First-principles data

We ran rSCAN on the (11$\bar{2}$0) face of rhombohedral Mg$_{2}$Pb$_{3}$S$_{3}$Se$_{2}$ (R$\bar{3}$m) (6.0 Å thick film) and found that its computed E$_{gap}$ is 0.49 eV.
When the (001) face of cubic BaPdSi (P2$_{1}$3) (13.3 Å thick film) is calculated with r2SCAN, the computed E$_{gap}$ is 0.00 eV.
When a sheet of monoclinic Hf$_{2}$TiS$_{5}$Se (Cm) (number of layers: 2) is calculated with SCAN+rVV10, the computed E$_{gap}$ is 0.71 eV.
We ran PBEsol+DMFT on a (10-10) film of Fe$_{3}$Al (t$_{film}$ ≈ 9 Å, surface ∥ parent {10-10}_hex, Ni replacing the outermost Fe) and found that its computed E$_{gap}$ is 0.00 eV.
When a (010) film of Pt5In (about 8 Å thick ({110} on the underlying cubic axes)) is calculated with HSE06, the computed E$_{gap}$ is 0.00 eV.
We ran HSE12s on the (110) surface of FeAuZn (P4/nmm) (8.3 Å film) and found that its computed E$_{gap}$ is 0.00 eV.
We ran HSE06 on a (110) film of MnNi2Al3 (about 8 Å thick, with In for the outermost Al) and found that its computed E$_{gap}$ is 0.00 eV.
When tetragonal Cu$_{2}$FeSnS$_{4}$ (I$\bar{4}$2m) is calculated with HSE06 (remark: not the ground state; doubtful), the computed E$_{gap}$ is 0.77 eV. Experimentally, it has a band gap of 1.52 eV (powder, flower-like particles, microwave synthesis).
When tetragonal TaMo$_{2}$B$_{2}$ (P4/mbm) is calculated with LDA, the computed E$_{gap}$ is 0.00 eV.
When monoclinic ZrAg$_{4}$ (C2/m) is calculated with r2SCAN, the computed E$_{gap}$ is 0.00 eV.
When the (100) face of tetragonal Ir$_{2}$CoZn (I$\bar{4}$m2) (9.2 Å thick film) is calculated with HSE12s, the computed E$_{gap}$ is 0.00 eV.
When the (010) face of monoclinic SrBiO$_{2}$Br (P2$_{1}$/m) (4.2 Å thick film) is calculated with HSE12, the computed E$_{gap}$ is 4.53 eV.
When monoclinic PtCu$_{4}$Ag (C2/m) is calculated with r2SCAN, the computed E$_{gap}$ is 0.00 eV.
When the (11$\bar{2}$0) face of trigonal ScHf$_{3}$C$_{2}$S$_{2}$ (P3m1) (8.4 Å thick film) is calculated with HSE06, the computed E$_{gap}$ is 0.00 eV.
When the (100) face of tetragonal PbCdZn$_{2}$Se$_{4}$ (I$\bar{4}$) (9.2 Å thick film) is calculated with HSE06, the computed E$_{gap}$ is 2.86 eV.
When the (001) face of tetragonal MnPd$_{4}$ (I4/m) (3.9 Å thick film) is calculated with vdW-DF-C09 (remark: not the ground state), the computed E$_{gap}$ is 0.00 eV.
We ran HSEsol on the (100) surface of GdPt2Si2 (P4/nmm) (8.3 Å film) and found that its computed E$_{gap}$ is 0.00 eV.
We ran HSE06 on the (110) face of tetragonal Sc$_{3}$Ir$_{2}$Sn (P4/mmm) (8.8 Å thick film) and found that its computed E$_{gap}$ is 0.00 eV.
We ran r²SCAN-L on HfZr2Se3Te2S (Cm) (remark: doubtful: the gap is so narrow that the bands may be crossed or inverted) and found that its computed E$_{gap}$ is 0.06 eV.
When monoclinic CaZnTeO$_{5}$ (C2/c) is calculated with HISS+SOC, the computed E$_{gap}$ is 4.87 eV.
We ran rev-vdW-DF2 on the (11$\bar{2}$0) face of hexagonal LiBa$_{2}$AgP$_{2}$ (P$\bar{6}$m2) (11.1 Å thick film) and found that its computed E$_{gap}$ is 0.51 eV.
We ran r2SCAN on the (110) face of cubic MgZrZn$_{2}$ (Fm$\bar{3}$m) (16.1 Å thick film) and found that its computed E$_{gap}$ is 0.00 eV.
When the (001) face of monoclinic NbCuTe$_{2}$ (P2$_{1}$/m) (20.6 Å thick film) is calculated with r2SCAN, the computed E$_{gap}$ is 0.00 eV.
When the (010) face of orthorhombic Ti$_{2}$TaAl$_{3}$ (Cmmm) (11.9 Å thick film) is calculated with HSE06, the computed E$_{gap}$ is 0.00 eV.